First-principles data

We ran GGA-PBEsol on ZnAgPtSc(110) (#216) (thickness t = 11.3 Å) and found that its E_surf is 1.26 J/m2.
We ran SevenNet-0 (machine-learned potential) on CdMgS2(11-20) (#160) (thickness t = 4.1 Å) and found that its E_surf is 0.38 J/m2.
We ran SevenNet-0 (machine-learned potential) on Pb3SeTe2(001) (#71) (thickness t = 6.7 Å) and found that its E_surf is 0.29 J/m2.
We ran GGA-PBEsol on Zr3Sc2N4(10-10) (#164) (thickness t = 8.3 Å) and found that its E_surf is 2.72 J/m2.
We ran DFT-LDA on Sr6SiSn2(10-10) (#189) (thickness t = 14.9 Å) (remark: doubtful: it includes the strain energy of another functional's geometry) and found that its E_surf is 0.84 J/m2.
When AgRbO2(100) (#63) (thickness t = 7.0 Å) is calculated with HISS (remark: doubtful: it includes the strain energy of another functional's geometry), the E_surf is 0.20 J/m2.
When the (100) surface of HfPd2Cu (Pmmn) (4.5 Å film) is calculated with PET-OMAD-S (machine-learned potential), the E_surf is 1.58 J/m2.
We ran MEAM (force field) on Cu5Pd(100) (#65) (thickness t = 3.7 Å) and found that its E_surf is 1.42 J/m2.
We ran HSE on InAuPt2La3Mg2(010) (#38) (thickness t = 6.6 Å) (remark: doubtful: it includes the strain energy of another functional's geometry) and found that its E_surf is 1.12 J/m2.
When Au6RhZr2(100) (#12) (thickness t = 12.0 Å) is calculated with GGA-PBEsol, the E_surf is 1.48 J/m2.
When AlPdSrBa(11-20) (#160) (thickness t = 4.4 Å) is calculated with GGA-PBEsol, the E_surf is 0.59 J/m2.
We ran rev-vdW-DF2 on OsZrAs(10-10) (#189) (thickness t = 22.7 Å) (remark: doubtful: it includes the strain energy of another functional's geometry) and found that its E_surf is 2.22 J/m2.
When Co2RhHf3(100) (#65) (thickness t = 4.5 Å) is calculated with r²SCAN, the E_surf is 1.66 J/m2.
When HfScN(11-20) (#156) (thickness t = 4.8 Å) is calculated with HSE (remark: doubtful: it includes the strain energy of another functional's geometry), the E_surf is 2.02 J/m2.
We ran optPBE-vdW on Al2Ni2Y(100) (#139) (thickness t = 8.1 Å) (remark: doubtful: it includes the strain energy of another functional's geometry) and found that its E_surf is 1.52 J/m2.
When NiMgN(110) (#123) (thickness t = 8.8 Å) is calculated with r²SCAN (remark: doubtful), the E_surf is 0.90 J/m2.
We ran EAM (force field) on MoTa3(001) (#51) (thickness t = 9.2 Å) and found that its E_surf is 2.05 J/m2.
We ran GGA-PBEsol on the (110) surface of fluorite-type PtSn2 (Fm-3m) (4.6 Å film) and found that its E_surf is 0.82 J/m2.
When Bi2CaO4(001) (#12) (thickness t = 6.1 Å) is calculated with r²SCAN, the E_surf is 0.26 J/m2.
We ran r²SCAN on SrBaNCl(11-20) (#160) (thickness t = 7.9 Å) and found that its E_surf is 0.57 J/m2.
We ran r2SCAN+rVV10 on MnAgSe2(11-20) (#164) (thickness t = 5.6 Å) and found that its E_surf is 0.74 J/m2.
We ran MS1 on the (11-20) surface of BaPdCuSi (R3m) (8.4 Å film) (remark: doubtful: it includes the strain energy of another functional's geometry) and found that its E_surf is 0.85 J/m2.
We ran MACE-MPA-0 (machine-learned potential) on CaGeO3 perovskite(100) (#62) (thickness t = 8.0 Å) and found that its E_surf is 1.04 J/m2.
We ran EAM (force field) on AgPt2(11-20) (#164) (thickness t = 12.4 Å) and found that its E_surf is 2.01 J/m2.